Crystal	Symmetry	Case	Method	Remark	Result
Ag2Nb3	I4/mmm	-	PET-MAD-S 1.6 (machine-learned potential)	-	bulk modulus 139 GPa
Bi2CaS4	R-3m	-	vdW-DF2	-	mean electron effective mass 0.29 m_e
K2HOCl	P21/m	-	PBEsol+D3(BJ)	-	calculated smallest direct gap 3.718 eV
Mg2CdZnSe4	P3m1	Al substituting for Cd, 1 in 4	HSE06	-	substitution energy 0.86 eV
ZrS2Br2	C2/m	-	r2SCAN+D3(BJ)	-	volume 26.4 Å³/atom
Ag4Zn5	-	(100) film, about 8 Å thick ({110} on the underlying cubic axes), with Cu for the outermost Ag	HSE06	-	density of states within about 0.2 eV of the Fermi level 0.257 states/eV per atom
Ca4BiTe2Br	I4/mmm	I substituting for Te, 1 in 10	N12	-	calculated widest gap near the Fermi level 1.020 eV; calculated gap between filled and empty levels 0.000 eV
AlGa3In2As6	P-4m2	-	SCAN+rVV10	-	calculated widest gap near the Fermi level 0.432 eV; calculated gap between filled and empty levels 0.432 eV
TiSc2SrO6	Pmn21	substitutional K impurity at the Sr site, 1 in 4	PBEsol	-	substitution energy 4.43 eV
Ga2PtIrBa	P4/nmm	neutral antisite Pt on the Ir sublattice, 30-atom cell, from the pure elements	LDA	doubtful: it includes the strain energy of another functional's geometry	formation energy -0.90 eV
MgB4	Pnma	substitutional Fe impurity at the B site (6-fold site), 1 in 32	SevenNet-l3i5 (machine-learned potential)	-	substitution energy 1.03 eV
Bi2O2Te	I4/mmm	substitutional Cl impurity at the Te site, 1 in 5	HSE03	-	density of states within about 0.4 eV of the Fermi level 0.122 states/eV per atom
ZnAgCr4Te4Se4	Imm2	-	PBEsol	-	formation energy -0.29 eV/atom
InGa3PAs3	P1	-	r2SCAN+D3(BJ)-ATM	-	volume 23.2 Å³/atom
Zr4NS	-	(110) surface slab, about 8 Å thick ({100} on the underlying tetragonal axes), with Te for the outermost S	HSE06	-	density of states within about 0.2 eV of the Fermi level 0.508 states/eV per atom
Zn3Cu2Ni	P4/mmm	-	LDA	-	volume 11.5 Å³/atom
TiSiSb (100) surface	P4/nmm	10.8 Å film	r²SCAN	-	density of states within about 0.2 eV of the Fermi level 0.585 states/eV per atom
AuCu2Zn	Pmm2	Ga substituting for Zn, 1 in 8	vdW-DF2	-	density of states within about 0.4 eV of the Fermi level 0.286 states/eV per atom
CrMo2NbC2	P3m1	substitutional Ti impurity at the Nb site, 1 in 4	r2SCAN+SOC	doubtful: the average over energy may be far from the value at the Fermi level itself, and can even change the other way	density of states within about 0.4 eV of the Fermi level 0.545 states/eV per atom
Zr3Se4Te2	-	neutral vacant Se site (site 1 of 2) in a sheet, 27-atom cell	LDA	-	calculated widest gap near the Fermi level 0.234 eV; calculated gap between filled and empty levels 0.000 eV
CuAgSr2As2	P-6m2	-	rev-vdW-DF2	-	calculated gap between filled and empty levels 0.000 eV
ordered Ag2HgSi0.5Ge0.5STe3	Cm	-	HSE12	-	calculated band gap 1.10 eV
KAuCdS2	P2/c	(010) surface, 16.0 Å film	r2SCAN+rVV10	-	electron affinity 2.73 eV
GaCs3P2	P21/c	substitutional Si impurity at the Ga site (site 1 of 2), 1 in 8	r2SCANh	-	calculated gap between filled and empty levels 0.898 eV; net spin moment of the cell 1 μB; largest spin moment on one atom 0.134 μB
MoNb3Hf2N6	Amm2	-	HSE06	-	density of states within about 0.4 eV of the Fermi level 0.260 states/eV per atom
Fe4MoHf	F-43m	substitutional Sc impurity at the Hf site, 1 in 4	optB88-vdW	doubtful: it includes the strain energy of another functional's geometry	substitution energy 0.19 eV
SnZr2	P63/mmc	-	BEEF-vdW	-	density of states within about 0.4 eV of the Fermi level 0.689 states/eV per atom
ordered YSc0.5Ga0.5N2	C2/m	neutral antisite Ga on the Y sublattice, 32-atom cell	r²SCAN	-	calculated widest gap near the Fermi level 1.409 eV; calculated gap between filled and empty levels 1.409 eV
ordered TiSnS0.5Se3.5	Cm	-	HSE06+D3(BJ)	doubtful: it includes the strain energy of another functional's geometry	formation energy -0.81 eV/atom
Al4InAg3La2	P-4m2	substitutional Zn impurity at the Ag site (5-fold site), 1 in 12	HISS	-	density of states within about 0.4 eV of the Fermi level 0.346 states/eV per atom
Li4Ca3Si2N6	C2/m	neutral N vacancy (4-fold site), 30-atom cell, from the pure elements	HSE06	doubtful: it includes the strain energy of another functional's geometry	formation energy 4.62 eV
Ru2CaCP	Cmcm	-	mBEEF	-	density of states within about 0.2 eV of the Fermi level 0.402 states/eV per atom